Computed values

Crystal & Space group & System & Theory & Remark & Work function [eV] \\
\hline
tetragonal NiHfSi$_{2}$(1 0 0) slab & #129 & thickness t = 11.0 Å & DFT-HSE06 & - & 4.40 \\
tetragonal Pd$_{2}$PtHf(1 0 0) slab & #139 & thickness t = 5.9 Å & DFT-HSE06 & - & 4.27 \\
Ca3Zn2Ga & P4/mmm & (110) surface, 10.2 Å film & DFT (LDA) & - & 2.21 \\
NiRb$_{3}$O$_{2}$ & - & (100)-cut slab, ≈9 Å thick, Rb → Cs substitution at the outermost Rb sites & DFT-PBEsol & doubtful & 1.53 \\
RhCoZnAl & F-43m & (110) surface, 10.3 Å film & DFT (LDA) & - & 5.04 \\
WMo8 & I4/mmm & (101) surface, 8.9 Å film & HISS & - & 3.87 \\
Al$_{8}$Ru & - & (100)-cut slab, slab thickness ca. 13 Å, Miller indices {110} in the underlying cubic lattice, Co substitution at the outermost Al positions & HISS & doubtful & 4.42 \\
rhombohedral Ni$_{3}$Rh$_{2}$(0001) slab & #166 & thickness t = 10.3 Å & DFT-PBEsol & - & 5.07 \\
hexagonal GaNiPtSc(10$\bar{1}$0) slab & #186 & thickness t = 10.8 Å & HISS+SOC & - & 3.80 \\
Ca3Pt4Ga2 & C2/m & (110) surface, 7.8 Å film & vdW-DF-cx & - & 3.02 \\
trigonal ZnPd$_{2}$Ba$_{6}$(11$\bar{2}$0) slab & #162 & thickness t = 7.9 Å & DFT-PBEsol & - & 2.25 \\
cubic Al$_{2}$Hf$_{6}$N(1 1 1) slab & #225 & thickness t = 20.1 Å & DFT-PBEsol & - & 4.30 \\
HfZr2 & P6/mmm & (10-10) surface, 4.3 Å film & rMS-RPBEl & - & 3.24 \\
Pd7Al3 & C2/m & (110) surface, 7.7 Å film & DFT-PBEsol & - & 4.67 \\
tetragonal Pt$_{2}$TaMg(1 1 0) slab & #123 & thickness t = 12.1 Å & r2SCAN+SOC & - & 4.52 \\
Sc2NiAs & Amm2 & (010) surface, 9.1 Å film & DFT-PBEsol & - & 3.90 \\